InGaZnO₄ (amorphous, low density, 5.53 g/cm³), O atom (neighbours Ga at 1.82 Å (which has 4 O), Zn at 1.99 Å (5 O), In at 2.09 Å (5 O); 2.48 Å from the defect) at an O vacancy holding one H (charge +1; as H on metal; the missing O was bonded to 1 In and 2 Ga; nearest metals Ga at 1.7 Å, In at 2.2 Å, Ga at 2.5 Å, Zn at 3.0 Å and Ga at 3.5 Å)
functional: LAK on r2SCAN geometries
remark: such values missed their lab check; a learned potential made the glass
quadrupole coupling C_Q of ¹⁷O: 5.01 MHz
field-gradient asymmetry η: 0.51

amorphous phase of In-Ga-Zn-O with 2:1:1 cation stoichiometry, O atom (bonded to 2 In and 1 Ga; 3.98 Å from the defect) at interstitial H (charge -1; as a hydroxyl; nearest metals Ga at 2.4 Å, Zn at 2.5 Å, In at 2.6 Å, Zn at 2.7 Å and Ga at 3.1 Å)
functional: LAK on r2SCAN geometries
remark: such values missed their lab check; a learned potential made the glass; metals trap two of the electrons, and in HSE06 such forms are almost never as stable as charge +1; includes a lasting rearrangement of the glass
quadrupole coupling C_Q of ¹⁷O: 4.26 MHz

amorphous In-Ga-Zn oxide (In:Ga:Zn = 4:1:1), O atom (bonded to 2 In and 1 Zn; 3.67 Å from the defect) at interstitial H (charge -1; as H on metal; nearest metals In at 1.9 Å, In at 2.0 Å, Ga at 2.8 Å, In at 3.0 Å and In at 3.1 Å)
functional: LAK on r2SCAN geometries
remark: such values missed their lab check; a learned potential made the glass; usually not the lowest form at this charge
quadrupole coupling C_Q of ¹⁷O: 5.02 MHz

In-Ga-O in the amorphous phase (In:Ga at. ratio 1:1), O atom (bonded to 1 In and 2 Ga; 2.35 Å from the defect) at an O vacancy holding two H (charge 0; as two H on metals; the missing O was bonded to 1 In and 2 Ga; nearest metals Ga at 1.9 Å, Ga at 2.0 Å, In at 2.2 Å, In at 3.5 Å and Ga at 3.7 Å)
functional: LAK on r2SCAN geometries
remark: such values missed their lab check; a learned potential made the glass
quadrupole coupling C_Q of ¹⁷O: 5.79 MHz

amorphous phase of In-Ga-Zn-O with 1:3:2 cation stoichiometry, O atom (bonded to 1 In and 2 Ga; 3.33 Å from the defect) at an O vacancy (charge 0; the missing O was bonded to 2 In, 1 Ga and 1 Zn; nearest metals In at 1.4 Å, Ga at 1.6 Å, In at 2.5 Å, Zn at 2.6 Å and Ga at 3.7 Å)
functional: HSE06 on r2SCAN geometries
remark: such values missed their lab check; a learned potential made the glass
quadrupole coupling C_Q of ¹⁷O: 4.54 MHz

amorphous phase of In-Ga-Zn-O with 4:2:3 cation stoichiometry, O atom (bonded to 1 In and 3 Zn; 2.79 Å from the defect) at interstitial H (charge -1; as H on metal; nearest metals In at 1.7 Å, In at 2.4 Å, In at 3.1 Å, Zn at 3.3 Å and Zn at 3.6 Å)
functional: HSE06 on r2SCAN geometries
remark: such values missed their lab check; a learned potential made the glass; usually not the lowest form at this charge; the sign means little, as η is near 1
quadrupole coupling C_Q of ¹⁷O: -1.75 MHz

amorphous In-Zn oxide (In:Zn = 1:1), O atom (bonded to 3 In and 1 Zn; 3.81 Å from the defect) at an O vacancy (charge +2; the missing O was bonded to 3 In and 1 Zn; nearest metals Zn at 2.1 Å, In at 2.2 Å, In at 2.5 Å, In at 2.7 Å and Zn at 3.4 Å)
functional: HSE06 on r2SCAN geometries
remark: such values missed their lab check; a learned potential made the glass
quadrupole coupling C_Q of ¹⁷O: -2.04 MHz

amorphous In-Ga-Zn oxide (In:Ga:Zn = 3:1:1), O atom (bonded to 2 In and 1 Ga at 1.84 to 2.11 Å), defect-free, quenched sample 3
functional: r2SCAN with semicore states
remark: such values missed their lab check; a learned potential made the glass
quadrupole coupling C_Q of ¹⁷O: 4.41 MHz